First-principles data

GeSSe, free-standing 2D crystal, 2L, θ = 180°, S atop Se | PBE+D3(BJ) | lattice constant a: 3.494 Å | avg. NN distance r_NN: 2.477 Å | z_max − z_min of the atomic positions: 9.507 Å | center-to-center interlayer distance: 6.578 Å
monoclinic ordered Ga0.5Al0.5As in #8 | PBEsol | lattice constant a: 13.30 Å | b-axis lattice constant: 4.013 Å | lattice parameter c: 6.944 Å | density: 4.487 g/cm^3 | avg. NN distance r_NN: 2.455 Å | interaxial angle β in the conventional cell: 100.1 °
ordered GaSe0.5S0.5, free-standing 2D crystal | PBE+D3(BJ) | lattice constant a: 3.679 Å | avg. NN distance r_NN: 2.410 Å | z_max − z_min of the atomic positions: 4.727 Å
NbS2, free-standing 2D crystal, 2L, θ = 180°, S atop Nb | PBE+D3(BJ) | lattice constant a: 3.305 Å | avg. NN distance r_NN: 2.467 Å | z_max − z_min of the atomic positions: 9.129 Å | center-to-center interlayer distance: 5.993 Å
InSbTe3, free-standing 2D crystal, 2L, θ = 180°, Te atop Sb | PBE+D3(BJ) | lattice constant a: 4.255 Å | avg. NN distance r_NN: 2.977 Å | z_max − z_min of the atomic positions: 17.13 Å | center-to-center interlayer distance: 10.01 Å
WTe2, free-standing 2D crystal, bilayer, parallel stacking, Te above a hollow site | rev-vdW-DF2 | lattice constant a: 3.539 Å | avg. NN distance r_NN: 2.733 Å | z_max − z_min of the atomic positions: 10.79 Å | center-to-center interlayer distance: 7.155 Å
InGaPSb in P3m1 | PBEsol | lattice constant a: 4.198 Å | lattice parameter c: 7.068 Å | density: 5.191 g/cm^3 | avg. NN distance r_NN: 2.550 Å | average distance between Sb and its 4 nearest neighbours: 2.708 Å
GaSe, free-standing 2D crystal, parallel-stacked bilayer, Se on top of Ga | PBE+D3(BJ) | lattice constant a: 3.777 Å | avg. NN distance r_NN: 2.468 Å | z_max − z_min of the atomic positions: 12.79 Å | center-to-center interlayer distance: 7.963 Å
tetragonal FeCo2Ni in #123 | PBEsol | lattice constant a: 3.474 Å | lattice parameter c: 3.504 Å | density: 9.126 g/cm^3 | avg. NN distance r_NN: 2.456 Å | average distance between Ni and its 12 nearest neighbours: 2.464 Å
Ba2TiSnO6 in P4/mmm | PBEsol | lattice constant a: 4.060 Å | lattice parameter c: 8.086 Å | density: 6.694 g/cm^3 | avg. NN distance r_NN: 2.164 Å | average distance between Ba and its 12 nearest neighbours: 2.867 Å
HfTiB2 in Pmc21 | PBEsol | lattice constant a: 3.120 Å | b-axis lattice constant: 4.732 Å | lattice parameter c: 6.278 Å | density: 8.886 g/cm^3 | avg. NN distance r_NN: 2.116 Å | average distance between B and its 2 nearest neighbours: 1.835 Å
Bi2SSe2, free-standing 2D crystal, parallel-stacked bilayer, Se on top of S | PBE+D3(BJ) | lattice constant a: 4.079 Å | avg. NN distance r_NN: 2.874 Å | z_max − z_min of the atomic positions: 16.26 Å | center-to-center interlayer distance: 9.419 Å
MoSeTe, free-standing 2D crystal, parallel-stacked bilayer, Se on top of Te | PBE+D3(BJ) | lattice constant a: 3.389 Å | avg. NN distance r_NN: 2.599 Å | z_max − z_min of the atomic positions: 10.79 Å | center-to-center interlayer distance: 7.290 Å
tetragonal PtAgCu2 in #123 | PBEsol | lattice constant a: 4.329 Å | lattice parameter c: 2.883 Å | density: 13.22 g/cm^3 | avg. NN distance r_NN: 2.600 Å | average distance between Pt and its 14 nearest neighbours: 2.772 Å
ZrSeTe, free-standing 2D crystal, 2L, parallel orientation, Se eclipsing Se | PBE+D3(BJ) | lattice constant a: 3.814 Å | avg. NN distance r_NN: 2.753 Å | z_max − z_min of the atomic positions: 9.786 Å | center-to-center interlayer distance: 6.364 Å
wurtzite AlP | PBEsol | lattice constant a: 3.865 Å | lattice parameter c: 6.346 Å | density: 2.344 g/cm^3 | avg. NN distance r_NN: 2.369 Å | average distance between P and its 4 nearest neighbours: 2.371 Å; vs experimental value: AlP (zincblende, F-43m): density 2.42 g/cm³ (298 K)